Calculated properties

Crystal; Symmetry; System; Method; Mean lattice thermal conductivity at 300 K by the Boltzmann equation in r2SCAN, with one element's mass changed [W/(m K)]; Lattice thermal conductivity in its best direction at 300 K by the Boltzmann equation in r2SCAN, with one element's mass changed [W/(m K)]; Lattice thermal conductivity in its worst direction at 300 K by the Boltzmann equation in r2SCAN, with one element's mass changed [W/(m K)]; Ratio of the best direction's lattice thermal conductivity to the worst's at 300 K by the Boltzmann equation in r2SCAN, with one element's mass changed; Mean lattice thermal conductivity with one isotope of each element at 300 K by the Boltzmann equation in r2SCAN, with one element's mass changed [W/(m K)]; Mean width of the phonons, as a share of their frequency, at 300 K by the Boltzmann equation in r2SCAN, with one element's mass changed [%]
zinc blende BePo; F-43m, cubic; temperature: 300, mass of: Po, mass: 79.0; Boltzmann equation in r²SCAN+rVV10, with Po's mass set to 79; 149.96; 149.96; 149.96; 1.00; 149.96; 0.17
rhombohedral mercury zinc telluride HgZnTe2; R3m, rhombohedral; temperature: 300, mass of: Hg, mass: 112.4; Boltzmann equation in r²SCAN, with Hg's mass set to 112.4; 1.97; 2.06; 1.80; 1.15; 1.99; 4.49
orthorhombic BeGa2GeN4; Pmn21, orthorhombic; temperature: 300, mass of: Be, mass: 24.3; Boltzmann equation in r²SCAN, with Be's mass set to 24.3; 71.07; 76.29; 64.30; 1.19; 74.79; 0.43
hexagonal gallium aluminum oxide GaAlO3; P63/mmc, hexagonal; temperature: 300, grain: 20, mass of: Al, mass: 69.7; Boltzmann equation in r²SCAN, with Al's mass set to 69.7; 12.99; 13.40; 12.16; 1.10; 13.04; 2.23
cubic barium gold aluminum oxide Ba3Au2Al2O5; I213, cubic; temperature: 300, mass of: Au, mass: 35.5; Boltzmann equation in r²SCAN, with Au's mass set to 35.5; 1.66; 1.66; 1.66; 1.00; 1.68; 1.80
emplectite (BiCuS2); -; temperature: 300, mass of: Cu, mass: 209.0; Boltzmann equation in r²SCAN+rVV10, with Cu's mass set to 209; 2.34; 3.21; 1.55; 2.07; 2.35; 3.11
delafossite CuAlO2; R-3m; temperature: 300, mass of: Cu, mass: 197.0; Boltzmann equation in r²SCAN, with Cu's mass set to 197; 61.20; 74.93; 54.34; 1.38; 63.97; 1.97
tetragonal intermetallic NaMgBi; P4/nmm, tetragonal; temperature: 300, mass of: Bi, mass: 121.8; Boltzmann equation in r²SCAN+rVV10, with Bi's mass set to 121.8; 2.52; 2.96; 1.65; 1.79; 2.56; 3.05
Tl2Ca2Pb2Mg3Ge4S16; I-42d; temperature: 300, mass of: Ca, mass: 207.2; Boltzmann equation in r²SCAN, with Ca's mass set to 207.2; 0.49; 0.54; 0.47; 1.14; 0.49; 4.33
ZrTiRu2Ir2Al2; P-4m2; temperature: 300, mass of: Ir, mass: 102.9; Boltzmann equation in r²SCAN, with Ir's mass set to 102.9; 22.25; 22.47; 22.15; 1.01; 24.51; 0.30
tetragonal barium zinc nitride BaZn2N2; I41/amd, tetragonal; temperature: 300, mass of: Ba, mass: 300.0; Boltzmann equation in r²SCAN, with Ba's mass set to 300; 3.70; 4.67; 1.77; 2.64; 3.82; 2.91
orthorhombic Lu2SeS2; Immm, orthorhombic; temperature: 300, mass of: Se, mass: 127.6; Boltzmann equation in r²SCAN+rVV10, with Se's mass set to 127.6; 7.31; 9.50; 4.73; 2.01; 7.41; 1.46
cubic bismuth rhodium sulfide BiRhS; P213, cubic; temperature: 300, mass of: Rh, mass: 192.0; Boltzmann equation in r²SCAN+rVV10, with Rh's mass set to 192; 17.17; 17.17; 17.17; 1.00; 17.24; 0.20
cubic gallium aluminum nitride Ga3AlN4; P-43m, cubic; temperature: 300, mass of: Al, mass: 69.7; Boltzmann equation in r²SCAN, with Al's mass set to 69.7; 188.96; 188.96; 188.96; 1.00; 245.56; 0.17
cubic perovskite KTaO3; -; temperature: 300, mass of: K, mass: 204.4; Boltzmann equation in r²SCAN, with K's mass set to 204.4; 9.12; 9.12; 9.12; 1.00; 9.19; 2.55
cubic vanadium iridium germanide VIrGe; F-43m, cubic; temperature: 300, mass of: Ir, mass: 300.0; Boltzmann equation in r²SCAN, with Ir's mass set to 300; 30.16; 30.16; 30.16; 1.00; 30.75; 0.42